Simulation summary

| crystal | space group | system | theory | remark | result |
|---|---|---|---|---|---|
| CuC4N2H4Cl2 | - | sheet | PBEsol+SOC | - | highest spin moment of any atom 0.512 μ_B; maximum on-site orbital magnetic moment (absolute value) 0.020 μ_B |
| Ba₂PoMnO₆ | Fm3̄m | (110) surface, 8.7 Å film | r²SCAN | not the ground state | highest spin moment of any atom 3.553 μ_B |
| HfMn₄Al | F4̄3m | - | LDA | doubtful | highest spin moment of any atom 0.003 μ_B |
| Rb₂CuCl₂Br₂ | Cmce | (001) surface, 3.6 Å film | GGA-PBEsol | - | highest spin moment of any atom 0.456 μ_B |
| ZnMoO4 | P2/c | Se substituting for Zn, 1 in 4 | r2SCAN+D3(BJ) | doubtful: differences from other cells or methods may come from unequal k-meshes, smearings or other settings | highest spin moment of any atom 0.478 μ_B |
| LiPVO4F | P-1 | - | GGA-PBEsol | doubtful: differences from other cells or methods may come from unequal k-meshes, smearings or other settings | highest spin moment of any atom 1.644 μ_B |
| 1T-VS₂ | - | - | HISS | - | highest spin moment of any atom 1.214 μ_B |
| Ca2MnI6 | R-3 | sheet, 1 layer | rVV10 | - | highest spin moment of any atom 4.540 μ_B |
| huntite-type TbAl₃B₄O₁₂ | - | - | r²SCAN | - | highest spin moment of any atom 5.823 μ_B |
| LiMnAsO₅ | P1̄ | - | r²SCAN | - | highest spin moment of any atom 2.678 μ_B |
| Cr₂TiZr₂N₅ | R3m | - | HSE | not the ground state | highest spin moment of any atom 2.371 μ_B |
| Mn2GeI6 | P-31m | sheet, 2 layers | r2SCAN+rVV10 | not the ground state | highest spin moment of any atom 4.632 μ_B |